DFT results

CoPd₆Zn in P4/mmm, tetragonal, neutral Zn-site vacancy (V_Zn), vs. pure elements, 32 atoms/cell by r2SCAN+rVV10 (remark: doubtful: it includes the strain energy of another functional's geometry) -> defect formation energy 2.68 eV
Hf6TiC5N2 in Cm, neutral Hf vacancy (site 6 of 6), 42-atom cell, from the pure elements by TM (remark: doubtful: it includes the strain energy of another functional's geometry) -> defect formation energy 7.08 eV
Al₅BaPd₂ in Immm, orthorhombic, neutral H in an interstitial position (Hᵢ), vs. pure elements, 32 atoms/cell by MACE-MPA-0 (machine-learned potential) -> defect formation energy -0.30 eV
Mo₆TaV in P4/mmm, tetragonal, neutral vanadium-on-Mo antisite defect (site 2 of 3), vs. pure elements, 32 atoms/cell by HSE06 (remark: doubtful: it includes the strain energy of another functional's geometry) -> defect formation energy -0.10 eV
Ti5Ge2Sb in I4/mcm, neutral Sb vacancy, 32-atom cell, from the pure elements by HSE06 (remark: doubtful: it includes the strain energy of another functional's geometry) -> defect formation energy 5.36 eV
CMoN₃Ti₇ in Cm, monoclinic, neutral interstitial Mo (Moᵢ), vs. pure elements, 36 atoms/cell by r²SCAN -> defect formation energy 4.01 eV
Zr2InS4 in P2/m, neutral Zr vacancy (site 1 of 2), 28-atom cell, from the pure elements by r²SCAN -> defect formation energy 3.53 eV
N₂PSnZr₄ in P6̄m2, hexagonal, neutral O in an interstitial position (Oᵢ), vs. pure elements, 32 atoms/cell by r²SCAN -> defect formation energy -2.56 eV